Calculated properties

| formula | space group | system | theory | remark | result |
|---|---|---|---|---|---|
| pristine Pt(111) | - | ordered monolayer of the sulfonic acid C12H26O3S (R-SO3H → RSO3* + ½ H2, R = dodecyl), coverage 3.75 molecules nm⁻², 1 per surface cell | r2SCAN+rVV10 on rev-vdW-DF2 geometries | this kind of calculation missed its lab check; such changes were mostly too negative | WF shift vs. uncoated substrate -0.17 eV |
| gaseous Mo(EtCp)(CO)(NO) | - | name: carbonyl(ethylcyclopentadienyl)(nitrosyl)molybdenum | G0W0@ωB97X-D3(BJ)//ωB97X-D3(BJ) | not checked against measurements | E_B of occupied level 1 (numbered from the HOMO, degenerate levels grouped) 7.1 eV; E_B of occupied level 2 (numbered from the HOMO, degenerate levels grouped) 7.9 eV; E_B of occupied level 3 (numbered from the HOMO, degenerate levels grouped) 8.1 eV; E_B of occupied level 4 (numbered from the HOMO, degenerate levels grouped) 9.6 eV; E_B of occupied level 5 (numbered from the HOMO, degenerate levels grouped) 9.8 eV; E_B of occupied level 6 (numbered from the HOMO, degenerate levels grouped) 12.6 eV |
| hydroxylated ZnO(10-10) surface of wurtzite with 3.0 terminal OH, 3.0 bridging OH and 3.0 H2O molecules per nm² | - | surface O atom (bonded to H and 3 Zn; donating an H bond to O; 1.8 Å below the adsorbate-free surface's top heavy atom) beside reacted acetylacetone (enol) (split into C5H7O2 (on Zn) and H (on O)), adsorption density 0.75 nm⁻² | HSE06 ΔSCF on r2SCAN+rVV10 geometries | other products may be lower | O 1s binding energy (referenced to the vacuum level of the adsorbate-free surface, calibrated to one measured line) 536.58 eV; XPS chemical shift of O 1s from the substrate component 1.63 eV |
| ordered Hf0.5Zr0.5O2 | Pc | H interstitial adjacent to a substitutional W impurity at the Hf site, polar orthorhombic phase, Hf and Zr in alternate (001) planes, charge -2, spin 1/2, about C1 symmetry, nucleus: Zr with 7 O at 2.05 to 2.22 Å, 3.44 Å from the atom with the most spin | PBEsol on HSE06 geometries | hardly checked against measurements for such a metal; the isotropic part lacks core polarization | anisotropic component (A∥ − A_iso)/2 of the ⁹¹Zr hyperfine tensor -0.56 MHz |
| bare Si0.5Ge0.5(100), with buckled dimers (p(2×2)) | - | O atom (bonded to C, and to Si of the surface) of intact adsorbed CO2, coverage 0.82 per nm² | HSE06 ΔSCF on r2SCAN+rVV10 geometries | one random arrangement of the alloy | O 1s binding energy (referenced to the vacuum level of the adsorbate-free surface, calibrated to one measured line) 536.41 eV |
| amorphous In-Ga-Zn oxide (In:Ga:Zn = 1:2:1) | - | O atom (of a hydroxyl; neighbours Ga at 2.03 Å (which has 5 O), Zn at 2.04 Å (4 O), In at 2.16 Å (6 O); H at 0.994 Å; 0.99 Å from the defect) at interstitial H (charge +1; as a hydroxyl; nearest metals Zn at 2.4 Å, Ga at 2.5 Å, In at 2.7 Å, Zn at 2.8 Å and Zn at 2.9 Å) | r2SCAN ΔSCF | a learned potential made the glass; without the cell's charged background, about 0.2 eV higher per unit of positive charge | O 1s core-level shift (CLS) from the mean O binding energy in the pristine film 1.75 eV |
| substrate-free HfO2 film with a thickness of 8 cation layers, cut parallel to the (101) plane of the polar Pca21 crystal | - | bulk P along [001], H2O surface density of 5 per 36 Å² on each of the two faces | one-shot HSE06 on r2SCAN+rVV10 orbitals and geometries | this method missed its lab check; some molecules are loosely bound and turn easily; sensitive to the arrangement of H; the k-mesh can miss a band edge | ionisation energy from the bulk band edge (polarisation's positive face) 5.24 eV |
| the gas-phase protolysis Ta(CH3)2Cl2F + HF → Ta(CH3)Cl2F2 + CH4 | - | - | transition-state theory with Eckart tunneling on r2SCAN-D4//ωB97X-D3(BJ) | the same calculation in ωB97M-V missed its lab check on rates | log10 k at 100 °C (high-pressure limit, k in cm³ molecule⁻¹ s⁻¹) -13.5; log10 k at 200 °C (high-pressure limit, k in cm³ molecule⁻¹ s⁻¹) -13.5; log10 k at 300 °C (high-pressure limit, k in cm³ molecule⁻¹ s⁻¹) -13.4; log10 k at 400 °C (high-pressure limit, k in cm³ molecule⁻¹ s⁻¹) -13.4 |
| monoclinic ZrO2 | P21/c | substitutional Ge impurity at the Zr site adjacent to a substitutional Ga impurity at the Zr site, charge 0, spin 1/2, about C1 symmetry, nucleus: Zr with 7 O at 2.04 to 2.37 Å, 4.83 Å from the atom with the most spin | r2SCAN on HSE06 geometries | a lower, rearranged state exists | quadrupole interaction constant eQV_zz/h for zirconium-91 -33.6 MHz; Voronoi spin population of the atom 0.000 electrons |
| gas-phase abstraction by NH2 from Ru(C4H6)(PhEt) giving Ru(cyclo[C(CHCH3)CHCHCHCHCH])(CH2CHCHCH2) and NH3 | - | PhEt: ethylbenzene | transition-state theory with Eckart tunneling on ωB97M-V//ωB97X-D3(BJ) | not checked against measurements | log10 k at 100 °C (high-pressure limit, k in cm³ molecule⁻¹ s⁻¹) -15.9; log10 k at 200 °C (high-pressure limit, k in cm³ molecule⁻¹ s⁻¹) -15.5; log10 k at 300 °C (high-pressure limit, k in cm³ molecule⁻¹ s⁻¹) -15.1; log10 k at 400 °C (high-pressure limit, k in cm³ molecule⁻¹ s⁻¹) -14.8 |
| bare Ru(0001) surface | - | band of the C-O stretch of CO bonded to W (the higher in wavenumber of 2 such; one mode per cell) at the reacting site after the step W(CO)6 → W(CO)5* + CO*, cell covering 1.0 square nanometres | DFT (PBEsol) | the product may have lower forms | average bond length for the stretching mode 1.152 angstrom |
| RhAl | Pm-3m | vacancy-mediated migration of Fe, replacing rhodium, with a rhodium-site vacancy as its partner | r2SCAN meta-GGA | this method missed its lab check; an upper bound | activation energy for diffusion with a frozen-in vacancy concentration 3.51 eV |